formula & system & method & remark & result \\
\hline
amorphous SiO2 structure of typical density obtained via bond-switching moves & one H2O molecule, diffusion bottleneck of a single cell, in an Si7O7 ring, centered 2.33 Å from the closest atom of the guest-free glass, closest contact d(H–O) = 1.80 Å & transition-state theory on r²SCAN+rVV10 & not checked against measurements; the glass is a bond-switching model; may hold only below about 10^4 Pa; uncertain by an order of magnitude or more; a real film may be far more permeable & log₁₀ gas permeability in mol·m/(m²·s·Pa), that cell, dilute limit, 25 °C -21.0 \\
(2×2)-O/Ru(0001) (0.25 ML, hcp hollow) & C atom (bonded to 3 H and N; one of 10 alike) of intact adsorbed Ta(NMe2)5, areal coverage of 0.99 per square nanometer & PBEsol ΔSCF on r²SCAN+rVV10 geometries & its lab check passed, but had no case like this; the hole is probably overscreened in this small cell & C 1s core-electron binding energy (CEBE) from E_F on a scale anchored to one measured line 285.56 eV \\
a shorted capacitor of polar (Pca21) Hf0.5Zr0.5O2 (111) between Ru(0001) electrodes & 6 cation planes thick, ordered alloy, hcp Ru strained to fit the film, abrupt single-domain model, polarization counted from cubic fluorite, with 1/2 N added for each outermost cation at its top interface, polarized away from the top interface & r²SCAN+rVV10 & not checked against measurements & change in conduction band offset at the top electrode relative to the stoichiometric interface 0.30 eV \\
otherwise clean Si(001)-2×1 under +1.5% in-plane strain & reaction Cl* + H* → HCl(g) (recombinative desorption) at the two atoms of one dimer (Si-Cl and Si-H), 2.44 nm² slab cell & RPBE//r²SCAN+rVV10 & not checked against measurements & energy change of reaction, final state = separated products 2.36 eV; ΔE_r to the adsorbed product state, prior to desorption 2.42 eV; E_des of the gaseous product -0.06 eV \\